{"compound": "Cu2Co3Pt", "space_group": "No. 65", "method": "SevenNet-0 (machine-learned potential)", "remark": "without LO-TO splitting", "top zone-centre optical mode [1/cm]": 227}
{"compound": "ordered In0.5Ga0.5Se", "space_group": "No. 160", "method": "SevenNet-l3i5+D3(BJ) (machine-learned potential)", "remark": "without LO-TO splitting", "top zone-centre optical mode [1/cm]": 260}
{"compound": "La2O2Se", "space_group": "No. 164", "system": "(0001) in-plane biaxial strain of -3%", "method": "PET-OMat-S (machine-learned potential)", "remark": "without LO-TO splitting", "top zone-centre optical mode [1/cm]": 377}
{"compound": "Sn2LaNbO6", "space_group": "No. 12", "method": "MACE-MPA-0 (machine-learned potential)", "remark": "without LO-TO splitting", "top zone-centre optical mode [1/cm]": 716}
{"compound": "Ba2HgB2O6", "space_group": "No. 166", "method": "MACE-MPA-0 (machine-learned potential)", "remark": "without LO-TO splitting", "top zone-centre optical mode [1/cm]": 1114}
{"compound": "MnFe3", "space_group": "No. 65", "method": "MEAM (force field)", "remark": "without LO-TO splitting", "top zone-centre optical mode [1/cm]": 247}
{"compound": "HfSe2", "space_group": "No. 136", "method": "PET-OMat-S+D3(BJ) (machine-learned potential)", "remark": "without LO-TO splitting", "top zone-centre optical mode [1/cm]": 249}
{"compound": "cubic CsPbF3", "space_group": "No. 221", "system": "ε_[001] = -0.5%, uniaxial", "method": "DFT-PBEsol", "remark": "without LO-TO splitting", "top zone-centre optical mode [1/cm]": 175}
{"compound": "HfGeO4", "space_group": "No. 65", "system": "(001) in-plane biaxial strain of -1%", "method": "DFT (LDA)", "remark": "without LO-TO splitting", "top zone-centre optical mode [1/cm]": 841}
{"compound": "LiAgV2O4", "space_group": "No. 10", "method": "PET-OMat-S (machine-learned potential)", "remark": "without LO-TO splitting", "top zone-centre optical mode [1/cm]": 640}
{"compound": "Zr2HfSiO8", "space_group": "No. 82", "method": "MACE-MPA-0+D3(BJ) (machine-learned potential)", "remark": "without LO-TO splitting", "top zone-centre optical mode [1/cm]": 783}
{"compound": "TaTi3C4", "space_group": "No. 221", "method": "SevenNet-0 (machine-learned potential)", "remark": "without LO-TO splitting", "top zone-centre optical mode [1/cm]": 640}
{"compound": "GaAlNP", "space_group": "No. 156", "method": "DFT (r2SCAN)", "remark": "without LO-TO splitting", "top zone-centre optical mode [1/cm]": 713}
{"compound": "Cd2AsH", "space_group": "P4/mmm", "method": "PET-OMAD-S (machine-learned potential)", "remark": "without LO-TO splitting", "top zone-centre optical mode [1/cm]": 591}
{"compound": "ZnRuPBi", "space_group": "No. 160", "method": "SevenNet-0 (machine-learned potential)", "remark": "without LO-TO splitting", "top zone-centre optical mode [1/cm]": 375}
{"compound": "ordered Si1.5Ge0.5C", "space_group": "No. 25", "method": "PET-OMat-S (machine-learned potential)", "remark": "without LO-TO splitting", "top zone-centre optical mode [1/cm]": 756}